DFT results

Nb₃MoCo₈ [P-4m2], external pressure of 6 GPa; GGA-PBE; average volume per atom 12.2 Å^3/atom
vacancy-ordered double perovskite rubidium hexabromostannate [Fm-3m]; HSE06@PBE; theoretical electronic band gap 2.31 eV